Computed values

formula, case, theory, remark, length of the breaking Si-Cl bond in the transition state [Å], "rigid-slab imaginary frequency at the first-order saddle point, given as a positive number [cm⁻¹]", net charge on the adsorbate at the saddle point (Bader partitioning) [e], zero-point energy contribution to the forward activation barrier [eV]
"SiH3Cl(ads) → SiH3(ads) + Cl(ads) on WSi2(112) (tetragonal, Si termination, Br precoverage 6.4 nm⁻²)", 1.24 nm² of surface per periodic cell, rev-vdW-DF2, "the layer has a lower arrangement that the search missed; the surface itself rearranges; the layer rearranges into a higher form than its reference, and a lower one may exist", 2.65, 58, -0.44, -0.04
dissociation of adsorbed SiCl3OH into adsorbed SiCl2OH and Cl on Mo/Si-terminated tetragonal MoSi2(110), -, rev-vdW-DF2, -, 3.01, 52, -0.99, 0.00
the reaction SiCl4* → SiCl3* + Cl* on Co/Si-terminated CoSi(100) precovered with 3.4 CO per nm², 1.17 nm² cell, rev-vdW-DF2, DFT didn't follow the whole path, 2.18, 109, -0.17, -0.03